Task: estimate the LDA result for ZrRhAs (space group F-43m).
Answer: lowest q = 0 optical phonon frequency ν<sub>opt</sub> (minus sign if imaginary) 199.1 cm⁻¹

Q: What does PET-OMAD-S (machine-learned potential) give for SrPdAg4 (space group P-6m2) (-1% biaxial strain in the (10-10) plane)?
A: The lowest q = 0 optical phonon frequency ν<sub>opt</sub> (minus sign if imaginary) is 53.49 cm⁻¹.

Q: What does r²SCAN give for Y<sub>5</sub>Ge<sub>2</sub>O<sub>12</sub> (space group C2/m, no. 12)?
A: The lowest q = 0 optical phonon frequency ν<sub>opt</sub> (minus sign if imaginary) is 123.4 cm⁻¹.

Q: What does r²SCAN give for LuNa2GaS4 (space group I-4) (on the lattice of LuAg2GaS4)?
A: The lowest q = 0 optical phonon frequency ν<sub>opt</sub> (minus sign if imaginary) is 42.99 cm⁻¹.

Q: What does GGA-PBEsol give for Co2Zn2Ge (space group P-3m1)?
A: The lowest q = 0 optical phonon frequency ν<sub>opt</sub> (minus sign if imaginary) is 119.1 cm⁻¹.

Q: What does EAM (force field) give for MoNi<sub>5</sub> (space group Cmmm, no. 65) (at 4 GPa)?
A: The lowest q = 0 optical phonon frequency ν<sub>opt</sub> (minus sign if imaginary) is 172.9 cm⁻¹.

Q: What does HSE give for Ca<sub>2</sub>RhCuGa (space group Imm2, no. 44) (at 2 GPa)?
A: The lowest q = 0 optical phonon frequency ν<sub>opt</sub> (minus sign if imaginary) is 105.9 cm⁻¹.

Q: What does rVV10 give for Bi<sub>2</sub>Sb<sub>2</sub>STe<sub>5</sub> (space group R3m, no. 160)?
A: The lowest q = 0 optical phonon frequency ν<sub>opt</sub> (minus sign if imaginary) is 18.21 cm⁻¹.

Q: What does GGA-PBEsol give for TiTa<sub>2</sub>Nb<sub>3</sub> (space group P4/mmm, no. 123) (+1.5% [110] uniaxial strain)?
A: The lowest q = 0 optical phonon frequency ν<sub>opt</sub> (minus sign if imaginary) is 50.55 cm⁻¹.

Q: What does r²SCAN give for Pt<sub>3</sub>Si<sub>2</sub> (space group R-3m, no. 166)?
A: The lowest q = 0 optical phonon frequency ν<sub>opt</sub> (minus sign if imaginary) is -111.3 cm⁻¹.

Task: estimate the LDA result for NiSn<sub>2</sub> (space group Fm-3m, no. 225).
Answer: lowest q = 0 optical phonon frequency ν<sub>opt</sub> (minus sign if imaginary) 149.3 cm⁻¹

Task: estimate the LDA result for mercury(II) chloride (space group P3m1, no. 156).
Answer: lowest q = 0 optical phonon frequency ν<sub>opt</sub> (minus sign if imaginary) 18.46 cm⁻¹

Task: estimate the GGA-PBEsol result for HfTaNbRu<sub>3</sub> (space group P4mm, no. 99).
Answer: lowest q = 0 optical phonon frequency ν<sub>opt</sub> (minus sign if imaginary) 71.67 cm⁻¹

Q: What does SevenNet-l3i5 (machine-learned potential) give for Mg<sub>3</sub>Sc<sub>4</sub>Ir (space group P4/mmm, no. 123)?
A: The lowest q = 0 optical phonon frequency ν<sub>opt</sub> (minus sign if imaginary) is 45.18 cm⁻¹.

Task: estimate the r²SCAN result for Lu<sub>2</sub>HfO<sub>5</sub> (space group Cmcm, no. 63).
Answer: lowest q = 0 optical phonon frequency ν<sub>opt</sub> (minus sign if imaginary) 75.80 cm⁻¹, orientation-averaged phonon thermal conductivity at 300 K 11.95 W/(m·K) and average κ<sub>L</sub> at 300 K (isotopically pure) 11.96 W/(m·K)

Q: What does GGA-PBEsol give for Na<sub>2</sub>TaBiO<sub>6</sub> (space group R3, no. 146) (-0.8% biaxial strain parallel to (0001))?
A: The lowest q = 0 optical phonon frequency ν<sub>opt</sub> (minus sign if imaginary) is 73.22 cm⁻¹, the average ε<sub>∞</sub> is 5.869, the zero-frequency electronic refractive index (directional average) is 2.422 and the birefringence n<sub>∥</sub> − n<sub>⊥</sub> relative to the optic axis is 0.059.